Within PBEsol on r²SCAN geometries, Si on Ti's site (in the electrode's outer plane that the polarization points towards; nearest its centre are Si at 0.0 Å, N at 1.8 Å and O at 1.8 Å) in a stack of TiN(111)–orthorhombic Hf₀.₅Zr₀.₅O₂–TiN(111) sandwich structure with its oxygen content raised by 5.6 atoms/nm² (remark: atoms' shifts narrowly missed their lab check; one small model of the interface; the oxide has a head-to-head domain wall) is found to have an initial-state Ti 2p binding-energy shift caused by the defect (one atom 2.8 Å from the defect's centre) of 0.09 eV, an initial-state Ti 2p binding-energy shift caused by the defect (one atom 2.9 Å from the defect's centre) of 0.10 eV, an initial-state Ti 2p binding-energy shift caused by the defect (mean over 3 atoms 3.0 Å from the defect's centre, the lower in value of 2 sorts there) of -0.10 eV, an initial-state Ti 2p binding-energy shift caused by the defect (one atom 3.0 Å from the defect's centre, the higher in value of 2 sorts there) of 0.01 eV, an initial-state Ti 2p binding-energy shift caused by the defect (one atom 3.1 Å from the defect's centre) of -0.06 eV and an initial-state Ti 2p binding-energy shift caused by the defect (mean over 2 atoms 3.2 Å from the defect's centre) of 0.01 eV.